At the r2SCAN+rVV10 level, a tetragonal LaCuOS(001)/tetragonal HfSiO4(100) junction shows a work per unit area to separate the interface into two free surfaces of 0.76 J/m^2, a minimum interfacial distance of 1.98 angstrom and an interface dipole of 0.17 eV. According to r2SCAN+rVV10 with HSE06 band edges, the V(110)/Hf-terminated SrHfO3(101) interface has an n-type SBH of 1.66 eV. At the r2SCAN+rVV10 with HSE06 band edges level, orthorhombic GdGaO3(001) deposited on cubic PoO2(110) (remark: 4f levels left out) shows a valence band offset ΔEv (positive if lower in PoO2) of -0.40 eV. At the r2SCAN with hybrid band edges level, the 4H-SiC–amorphous Hf0.7In0.3O1.85 interface (remark: a learned potential made the glass; this method failed a lab check: barrier for electrons) shows a conduction band offset ΔEc (positive if lower in 4H-SiC) of -0.441 eV. According to r2SCAN+rVV10, the Bi(0001)/Ca-terminated CaSnO3(010) interface (remark: this method failed a lab check: a work of adhesion's change between two substrates) has a reversible work per unit area to separate the interface into two free surfaces of 0.40 J/m^2, a work of adhesion Wad (at most 2γ_metal) of 0.40 J/m^2 and a contact angle θ of 74 deg. According to r2SCAN+rVV10, the Ir(111)/PdSi(111) interface has a metal–substrate distance of 1.72 angstrom. According to r2SCAN+rVV10 with HSE06 band edges, C2/c Lu2SiO5(11-1) on Pnma Sr2Si(010) has a valence band offset ΔEv (positive if lower in Sr2Si) of -5.05 eV and a conduction band offset ΔEc (positive if lower in Sr2Si) of 0.68 eV. According to r2SCAN+rVV10 with HSE06 band edges, TiO2(101) [I4_1/amd] deposited on trigonal SrSb2O6(10-11) has a valence band offset ΔEv (positive if lower in SrSb2O6) of 0.83 eV and a conduction band offset ΔEc (positive if lower in SrSb2O6) of -0.43 eV.